Computed values

Mo atom occupying an Ni site in amorphous Ni50Zr50, mean value over the sites sampled by r²SCAN (remark: a learned potential made the glass) → Mo Bader charge -1.50 e, V_B(Mo) 23.8 Å3, magnetic moment per Mo atom 0.0 Bohr magnetons, shortest Mo–X distance (X = any atom) 2.50 angstrom
amorphous SiO2 with 4.1 OH per nm², band of the Si-O stretch of OH bonded to Si (mixed with the motion of the slab's own bonds; the lower in wavenumber of 2 such; one mode per cell) at the reacting site after the step O-H* + SiMe3(NMe2) → O-SiMe2(NMe2)* + CH4, 1.5 nm² cell by r²SCAN+rVV10 (remark: one small patch, and a learned potential made the glass; noisy force constants; the product may have lower forms) → axial component of the bond's Cartesian interatomic force constant 26.2 eV/Å², weight of the assigned motion in the band 70 %
gas-phase reaction HfCl3(NH2) → HfCl3 + NH2 by a collision-limit estimate on ωB97M(2)//PBE0-D3(BJ) (remark: not checked against measurements) → log10 k_∞ (s⁻¹), upper bound, 200 °C -32.2, log10 k_∞ (s⁻¹), upper bound, 300 °C -23.6, log10 k_∞ (s⁻¹), upper bound, 400 °C -17.6
gas-phase dissociation Se(OH)(OiPr)⁻ → Se(OiPr)⁻ + OH by ωB97M-V//ωB97X-D3(BJ) (remark: not checked against measurements) → energy change on dissociation at 0 K 1.75 eV
Cu in Fm-3m, No. 225, B bound to a monovacancy, equilibrated vacancies, P_B2H6 = P_H2 = 1 bar, provided no compound phase forms by PBEsol on rescaled r²SCAN geometries (remark: not checked against measurements) → base-10 logarithm of the solid solubility of boron at 100 °C in atoms per matrix atom -14.3, base-10 logarithm of the solid solubility of boron at 400 °C in atoms per matrix atom -4.7
Σ5 (210)[001] symmetric tilt grain boundary in CsCl-type NiAl containing interstitial B, one segregated atom for every 0.73 nm² of boundary by RPBE (remark: not checked against measurements) → segregation energy of the most favorable segregation site, with respect to an interstitial site in bulk NiAl (negative for binding) -2.82 eV
cyclic adsorbate cyclo[C(CH2CH3)CH2CH2CH2CH] on a Rh(211) slab by detailed balance with unit sticking on rev-vdW-DF2 (remark: this method missed its lab check on binding energies) → log10 of the desorption rate constant in s⁻¹ at 200 °C -3.8, log10 of the desorption rate constant in s⁻¹ at 300 °C 0.0, log10 of the desorption rate constant in s⁻¹ at 400 °C 2.6
amorphous InGaZnO4, Ga atom (with a share of the trapped electrons; neighbours O at 1.87, 1.90 and 1.93 Å; nearest metal Zn at 2.62 Å; 1.82 Å from the defect) at an O vacancy (charge 0; the missing O was bonded to 1 Ga and 3 Zn; nearest metals Zn at 1.7 Å, Zn at 1.8 Å, Ga at 1.8 Å, Zn at 2.6 Å and In at 3.4 Å) by r²SCAN (remark: such values missed their lab check; a learned potential made the glass) → C_Q(⁷¹Ga) -16.1 MHz, quadrupole asymmetry parameter η 0.26